Computed values

* Mn2FePd9 in No. 123, in the unit cell of Mn2FeNi9: LDA near-Fermi-level density of states (DOS, window half-width ≈ 0.4 eV) 0.932 states/eV per atom, spin polarization ratio near the Fermi energy 11.96 %, largest local spin magnetic moment μ_spin 3.094 μ_B
* Sr3La3Ga2O10 in No. 42: GGA-PBEsol near-Fermi-level density of states (DOS, window half-width ≈ 0.4 eV) 0.234 states/eV per atom
* Mn2IrCu in No. 47, [100] axis strained uniaxially by +2.4%: GGA-PBE near-Fermi-level density of states (DOS, window half-width ≈ 0.4 eV) 0.673 states/eV per atom, largest local spin magnetic moment μ_spin 3.070 μ_B, E(ε) − E(0) 4.802 meV/atom, axial stress under uniaxial loading (tensile positive) 4.826 GPa
* Hf5ZrCN5 in No. 8, [001] axis strained uniaxially by -2.4%: r²SCAN near-Fermi-level density of states (DOS, window half-width ≈ 0.4 eV) 0.270 states/eV per atom, E(ε) − E(0) 8.708 meV/atom, axial stress under uniaxial loading (tensile positive) -10.16 GPa
* Nb2Si2CGe3 in No. 35: GGA-PBE near-Fermi-level density of states (DOS, window half-width ≈ 0.4 eV) 0.439 states/eV per atom
* Ga5AlN4P2 in No. 156, (0001) biaxial strain, ε∥ = -4.5%, ε⊥ = 0: GGA-PBEsol near-Fermi-level density of states (DOS, window half-width ≈ 0.4 eV) 0.102 states/eV per atom
* Hf8C3N3 in No. 12: optB88-vdW near-Fermi-level density of states (DOS, window half-width ≈ 0.4 eV) 0.444 states/eV per atom
* Ti3MoS7Se in P3m1: GFN1-xTB (tight binding) (remark: doubtful: it relaxed to a cell whose proportions differ from the given one's by over 8%) near-Fermi-level density of states (DOS, window half-width ≈ 0.4 eV) 0.587 states/eV per atom
* IrPtCu9Al in No. 44, (001) biaxial strain, ε = -3%: LDA near-Fermi-level density of states (DOS, window half-width ≈ 0.4 eV) 0.388 states/eV per atom, E(ε) − E(0) 10.82 meV/atom, mean in-plane stress σ∥ (positive = tensile) -5.318 GPa
* BaVO2S in No. 25, (100)-layered antiferromagnetic order: r2SCAN+rVV10 near-Fermi-level density of states (DOS, window half-width ≈ 0.4 eV) 0.379 states/eV per atom, largest local spin magnetic moment μ_spin 0.806 μ_B
* Sn3Si4C5Ge2 in No. 8, under 3 GPa pressure: r²SCAN near-Fermi-level density of states (DOS, window half-width ≈ 0.4 eV) 0.146 states/eV per atom
* elemental bismuth-I: GGA-PBEsol (remark: doubtful) near-Fermi-level density of states (DOS, window half-width ≈ 0.4 eV) 0.209 states/eV per atom
* mu-Nb6Co7 in No. 166, (0001) biaxial strain, ε = +3%: LDA near-Fermi-level density of states (DOS, window half-width ≈ 0.4 eV) 1.257 states/eV per atom, spin polarization ratio near the Fermi energy -5.53 %, largest local spin magnetic moment μ_spin 0.905 μ_B
* HfTi3Se5O3 in No. 25, in the unit cell of HfTa3Se5O3: r²SCAN near-Fermi-level density of states (DOS, window half-width ≈ 0.4 eV) 0.239 states/eV per atom
* SnSi2 in No. 156, in the unit cell of GeSi2: BLYP near-Fermi-level density of states (DOS, window half-width ≈ 0.4 eV) 0.157 states/eV per atom
* CrAl5 in No. 182, (0001) biaxial strain, ε∥ = +1.5%, ε⊥ = 0: GGA-PBE near-Fermi-level density of states (DOS, window half-width ≈ 0.4 eV) 0.335 states/eV per atom, E(ε) − E(0) 5.245 meV/atom, mean in-plane stress σ∥ (positive = tensile) 3.715 GPa